DFT results

We ran the study of doping limits (r2SCAN, against HSE06's band edges) on Ca15OsO16 (Cmcm) and found that its E_CBM − E_pin for n-type doping is 3.68 eV.
We ran the study of doping limits (r2SCAN+rVV10, against HSE06's band edges) on CsLa2SbS2 (P-3m1) and found that its E_CBM − E_pin for n-type doping is -0.62 eV.